harmonic transition-state theory on RPBE//rev-vdW-DF2 predicts that HCN dissociation to CH + N on Ru(0001) with 9.8 preadsorbed CH per nm² (1.02 nm² cell) (remark: any barrier to entering the layer is left out) has a log10(reaction probability per collision from the gas) at 300 °C, site blocking by the layer ignored of -7.1.

harmonic transition-state theory on r2SCAN+rVV10//rev-vdW-DF2 gives MoO2Cl2* dissociation to MoO2Cl* + Cl* on NH/Mo(110) with 7.1 NH species/nm² (1.12 nm² cell) (remark: the same calculation in rev-vdW-DF2 missed its lab check on clean surfaces' barriers; the layer has a lower arrangement that the search missed; the layer rearranges into a higher form than its reference, and a lower one may exist; the search may have missed a lower arrangement of the layer; may be too fast, as any rise to the separated fragments isn't counted) a log10(reaction probability per collision from the gas) at 300 °C, site blocking by the layer ignored of 0.0.

harmonic transition-state theory on RPBE//rev-vdW-DF2 gives the elementary step SiH3OC(CH3)(CHC(CH3)(O))(ads) → acac(ads) + SiH3(ads) on the Rh(211) surface (acac: acetylacetonate) (remark: the path may rise further; it probably has a faster way to split; only an estimate, as no saddle converged; further bonds break past the saddle) a log10 of the reactive sticking coefficient at 300 °C of -1.8.